Simulation summary

With DFT-HSE06, we obtain for a Si dangling bond (backed by three O) near the interface of SiO2 on Si0.75Ge0.25(001) strained to Si (3.6 Å into the amorphous SiO2 from interface 2, total charge 0, reaction: Si• + H2O → Si-OH + H) (remark: one path at one site in one model; the bonds that change differ from those named; the released atom ends up bonded, not free; not checked against measurements) a barrier height for the reverse reaction of 1.97 eV.

Calculations on the etch step *HfBr + HBr(g) → *HfBr-Br + H (on 1 O) (HBr splitting its H-Br bond; once the site has reacted with 1 HBr) on uncovered amorphous HfO2 surface (1.19 nm² cell) with ωB97M-V//r2SCAN+rVV10 (remark: not checked against measurements; a barrierless path may exist; a lower path may exist; one patch of a glass that a learned potential made; the product is barely a minimum) yield an energy barrier for the back reaction of 0.02 eV.

With DFT-r2SCAN, we obtain for a Si dangling bond (backed by three Si, a centre of the Pb family) near the interface of SiO2 on Si(001) (model 3) (0.9 Å into the Si from interface 1, total charge +1, reaction: Si-F → bare Si + F in a nearby bond) (remark: one path at one site in one model; more than one step, with one saddle converged; not checked against measurements) a barrier height for the reverse reaction of 1.47 eV.

With r2SCAN+rVV10, we obtain for the etch step (*N)2(*NH)Si(NH2) + HCl(g) → (*N)2(*NH)SiCl + NH3(g) (HCl replacing NH2) on amorphous Si3N4 with 4.3 NH2 and 4.3 NH per nm² (at the Si that starts bonded to N at 1.71, N at 1.71, N at 1.81 and N at 1.85 Å, whose 1.71 Å bond breaks, 1.16 nm² cell) (remark: this method missed its lab check on barriers; a higher saddle may lie on the way; its edge-sharing tetrahedra may be unusually reactive; one patch of a glass that a learned potential made; one site of one small amorphous model; the saddle covers only a later part of the step; the saddle covers only part of the step; the surface is metastable, as it has a lower form) an E(TS) − E(adsorbed products) of 1.25 eV.

With rev-vdW-DF2//r2SCAN+rVV10, we obtain for the etch step (*Ge)2(*SiCl)SiCl + Cl(g) → (*Ge)(*SiCl)SiCl2 + *Ge• (Cl• breaking the Si-Ge back bond, from the Si side; Ge in place of two of the site's Si neighbours) on silicon (100)-(2×1) with a single chlorine on each dimer atom (1.18 nm² cell) (remark: r2SCAN+rVV10 missed its lab check on barriers; its electronic state is in doubt; semilocal DFT tends to lower or remove radicals' barriers; the saddle covers only part of the step; the saddle may be that of another motion) a reverse activation energy from an intermediate of 1.26 eV.

Calculations on the reaction O-H* + O-Zr(C5H5)(NMe2)2* → (O)2Zr(C5H5)(NMe2)* + HNMe2 (later ligand exchange; following O-H* + ZrCp(NMe2)3 → O-Zr(C5H5)(NMe2)2* + HNMe2; the grafted Zr is bonded to one O of the surface; one surface proton has also moved) on a-Ta2O5 surface, OH coverage 4.7 nm⁻² (1.27 nm² cell) with r2SCAN+rVV10 (remark: this method missed its lab check on barriers; a higher saddle may lie on the way; one patch of a glass that a learned potential made; the forward barrier counts from a state in which a bond has already changed; the saddle covers only a later part of the step; the saddle covers only part of the step; the saddle may be that of another motion; the starting surface has a lower form) yield a reverse activation barrier measured from the adsorbed final state of 0.77 eV.

With DFT-r2SCAN, we obtain for a normal Ga-O bond in the near-interface region of SiO2 on the polar faces of GaN (0.0 Å into the GaN from interface 1, the Ga face, (0001), of GaN against SiO2, total charge 0, reaction: Ga-O + H2O → Ga-OH + H-O) (remark: one path at one site in one model; the end is hardly a minimum; not checked against measurements) a barrier height for the reverse reaction of 0.00 eV and a ΔE = E_final − E_initial of 0.13 eV.

Calculations on missing O atom near the interface of amorphous HfO2 with amorphous InGaZnO4 (5.6 Å into the amorphous HfO2 from interface 2, total charge +2, reaction: H in the O vacancy + H on a nearby anion → the vacancy + H2) with HISS (remark: one path at one site in one model; the H2 is bound to the site; the end is hardly a minimum; only one step of a longer route, starting from an intermediate; not checked against measurements) yield a barrier height for the reverse reaction of 0.04 eV and a ΔE = E_final − E_initial of 0.17 eV.

Calculations on the etch step (*O)SiF3 + HF(g) + MeOH(g) → *OH + CH3OH(g) + SiF4(g) (HF breaking the last Si-O back bond, with MeOH as the proton's relay; once the site has reacted with 2 HF) on amorphous SiO2 with a surface OH concentration of 4.1 × 10¹⁴ cm⁻² (at the Si that starts bonded to F at 1.56, F at 1.57, F at 1.57 and O at 1.60 Å, whose 1.60 Å bond breaks, 1.45 nm² cell) with rev-vdW-DF2//r2SCAN+rVV10 (remark: r2SCAN+rVV10 missed its lab check on barriers; a higher saddle may lie on the way; a lower path may exist; one patch of a glass that a learned potential made; one site of one small amorphous model; the saddle covers only a later part of the step; the saddle covers only part of the step; the surface is metastable, as it has a lower form) yield a reverse activation energy from an intermediate of 0.50 eV.

Calculations on the etch step (*NH)2(*O)Si(OH) + HF(g) → (*NH)2SiF(OH) + *OH (HF breaking the Si-O back bond) on amorphous Si2N2O with 1.7 NH2, 3.4 OH and 3.4 NH per nm² (at the Si that starts bonded to O at 1.62, O at 1.66, N at 1.70 and N at 1.73 Å, whose 1.66 Å bond breaks, 1.18 nm² cell) with r2SCAN+rVV10 (remark: this method missed its lab check on barriers; a higher saddle may lie on the way; its edge-sharing tetrahedra may be unusually reactive; one patch of a glass that a learned potential made; one site of one small amorphous model; the product has a lower form; the surface is metastable, as it has a lower form) yield an energy barrier for the reverse reaction of 1.42 eV.

Calculations on the etch step *Al + *NH + HF(g) + NH3(g) → *Al-F + *NH-H + NH3(g) (HF splitting its H-F bond over Al and NH, with NH3 as the proton's relay) on AlN(10-10), with one NH2 on each top Al and one H on each top N (0.93 nm² cell) with HSE06-D3(BJ)//r2SCAN+rVV10 (remark: not checked against measurements; a barrierless path may exist; a higher saddle may lie on the way; other bonds change too; the saddle covers only a later part of the step; the saddle covers only part of the step) yield a reverse activation energy from an intermediate of 0.61 eV.

Calculations on the etch step COF2(g) → COF (on 1 As) + F (on 1 Ga) (COF2 breaking its C-F bond) on bare (110)-oriented GaAs substrate (1.35 nm² cell) with HSE06-D3(BJ)//r2SCAN+rVV10 (remark: not checked against measurements; the path starts from an adduct; the saddle covers only a later part of the step; the saddle covers only part of the step) yield an energy barrier for the reverse reaction of 0.76 eV.

With HSE06-D3(BJ)//r2SCAN+rVV10, we obtain for the etch step (*Ge)2(*GeH)Ge(OH) + HBr(g) → (*Ge)2(*GeH)GeBr + H2O(g) (HBr replacing OH) on Ge(100)-(2×1), with one OH and one H on each dimer, and every OH on the same side of the row (at the Ge that starts bonded to O at 1.80, Ge at 2.44, Ge at 2.45 and Ge at 2.52 Å, whose 1.80 Å bond breaks, 1.28 nm² cell) (remark: r2SCAN+rVV10 missed its lab check on barriers; a higher saddle may lie on the way; the saddle covers only a later part of the step; the saddle covers only part of the step) an E(TS) − E(adsorbed products) of 0.72 eV.

With RPBE, we obtain for a C dangling bond (backed by three Si, a C adatom over a second-layer C) near the interface of SiO2 on the polar faces of 4H-SiC (0.5 Å into the amorphous SiO2 from interface 1, the Si face, (0001), of 4H-SiC against SiO2, total charge 0, reaction: among the atoms of C• + H2O, a step that breaks Si-C and O-H and forms C-H) (remark: one path at one site in one model; a more direct path may be much lower; not checked against measurements) a barrier height for the reverse reaction of 2.98 eV.

With RPBE, we obtain for an O vacancy near the interface of orthorhombic HfO2(100) on amorphous SiO2 (1.8 Å into the orthorhombic HfO2 from interface 1, total charge 0, reaction: the O vacancy + H2 → 2 H on its cations) (remark: one path at one site in one model; an end point may not be fully relaxed; more than one step, with one saddle converged; the path dips below its end; not checked against measurements) a barrier height for the reverse reaction of 1.44 eV.

Calculations on the etch step *Al + *OH + HCl(g) → *Al-Cl + H2O(g) (HCl turning OH into H2O) on hydroxylated α-Al2O3(0001) with surface densities of 5.1 nm⁻² terminal OH and 5.1 nm⁻² bridging OH (1.37 nm² cell) with RPBE//r2SCAN+rVV10 (remark: not checked against measurements; a barrierless path may exist; a higher saddle may lie on the way; the saddle covers only a later part of the step; the saddle covers only part of the step) yield an E(TS) − E(adsorbed products) of 0.32 eV.

With r2SCAN+rVV10, we obtain for the reaction SiH4(g) + H* → SiH3* + H2(g) (exchange with a surface group; the molecule's Si atom gives one of its own H atoms to the leaving group, and takes the surface's) at a surface Si atom on 4H-SiC(0001) covered with H (0.98 nm² cell) (remark: not checked against measurements; the path's product lies well above the lowest) a reverse activation barrier measured from the adsorbed final state of 0.44 eV.

With DFT-HSE06, we obtain for a Ge dangling bond (back-bonds to two Ge and one Si) near the interface of SiO2 on strain-relaxed Si0.25Ge0.75(001) (0.5 Å into the Si0.25Ge0.75 from interface 2, total charge +1, reaction: Ge-H → bare Ge + H in a nearby bond) (remark: one path at one site in one model; the products have a lower arrangement; this method missed its lab check) a barrier height for the reverse reaction of 0.68 eV.

With rev-vdW-DF2//r2SCAN+rVV10, we obtain for the etch step *In + *AsH2 + HF(g) → *In-F + AsH3(g) (HF turning AsH2 into AsH3; once the site has reacted with 2 HF) on bare InAs(110) (1.57 nm² cell) (remark: not checked against measurements; a higher saddle may lie on the way; the saddle covers only a later part of the step; the saddle covers only part of the step) an E(TS) − E(adsorbed products) of 0.03 eV.

With RPBE//r2SCAN+rVV10, we obtain for the etch step *GaCl + *N + HF(g) + H2O(g) → *GaCl-F + *N-H + H2O(g), where F is shared with Ga and Ga (HF splitting its H-F bond over GaCl and N, with H2O as the proton's relay) on GaN(0001) with 3 Cl per 4 outermost Ga atoms (at a site where one N atom starts bonded to Ga at 1.93, Ga at 1.94, Ga at 1.95, Ga at 1.98 Å, 1.05 nm² cell) (remark: not checked against measurements; a higher saddle may lie on the way; other bonds change too; the polar slab has an unscreened field; the product isn't quite the equation's; the saddle covers only a later part of the step; the saddle covers only part of the step) a reverse reaction barrier with the products still adsorbed of 1.01 eV.

With DFT-HSE06, we obtain for an N dangling bond (backed by three Ga) near the interface of HfO2 on GaN(0001) (1.2 Å into the GaN from interface 2, the N face, (000-1), of GaN against HfO2, total charge 0, reaction: N• + H2 → N-H + H) (remark: one path at one site in one model; the released atom ends up bonded, not free; the products have a lower arrangement; not checked against measurements) a barrier height for the reverse reaction of 2.49 eV and a ΔE = E_final − E_initial of -2.27 eV.

With r2SCAN+rVV10, we obtain for the etch step *GeBr2 + HBr(g) → *GeBr2-Br + H (on 1 O) (HBr splitting its H-Br bond; once the site has reacted with 2 HBr) on bare rutile GeO2(110) (1.07 nm² cell) (remark: not checked against measurements; other bonds change too; sensitive to the slab's thickness; the product isn't quite the equation's) an energy barrier for the reverse reaction of 0.34 eV.

With RPBE, we obtain for a dangling bond on a Ga atom back-bonded to two As and one O, near the interface between Al2O3 and In0.5Ga0.5As(001) terminated by cations (0.5 Å into the In0.5Ga0.5As from interface 2, the lower cation-terminated (001) face of In0.5Ga0.5As against Al2O3, total charge 0, reaction: Ga• + H2S → Ga-SH + H) (remark: one path at one site in one model; the released atom ends up bonded, not free; the end is hardly a minimum; not checked against measurements) a barrier height for the reverse reaction of 0.02 eV and a ΔE = E_final − E_initial of 0.94 eV.

Calculations on the reaction BH3 → BH2* + H* (dissociative adsorption) on bare cubic TaN(100), distorted (1.54 nm² cell) with rev-vdW-DF2//r2SCAN+rVV10 (remark: r2SCAN+rVV10 missed its lab check on barriers; a structure isn't fully relaxed; its electronic state is in doubt; the ideal slab's distortion is peculiar to this cell) yield an activation energy for the back reaction of 0.00 eV.